| Formula | Case | Method | Remark | Result |
|---|---|---|---|---|
| gaseous MoCl(CO)5 | name: pentacarbonylchloromolybdenum | ωB97M-V//ωB97X-D3(BJ) | not checked against measurements; far from the other functionals | adiabatic IE 7.66 eV |
| gas-phase pre-insertion complex of MoOCl3 and SiCl2 leading to MoO(SiCl3)Cl2 | total electron spin 1/2 | r2SCAN-D4//ωB97X-D3(BJ) | not checked against measurements | H(298 K) − ΣH(free reactants, 298 K) -71.6 kJ/mol |
| Si(100)-(2×1):H with one H per dimer atom | reaction Si-H* + HfCp(NMe2)3 → Si-Hf(C5H5)(NMe2)2* + HNMe2 (HfCp(NMe2)3 = (cyclopentadienyl)tris(dimethylamido)hafnium), simulation cell cross-section 1.18 nm² | r2SCAN+rVV10 | - | d_Hf-Si (new bond, product state) 2.82 Å |
| polar orthorhombic (Pca21) Hf0.5Zr0.5O2 with Ce on 6.25% of the cation sites | (111) epitaxial film, +3% biaxial strain, alloy modeled by one Hf15Zr15Ce2O64 SQS | PBEsol | not checked against measurements | cell length a 5.328 Å; unit-cell parameter b 5.131 Å; lattice parameter c 5.132 Å |